With hybrid DFT (HSE06), we obtain for CoNi3Al2 (P2/m) a total magnetic moment per atom of 0.6 μB/atom.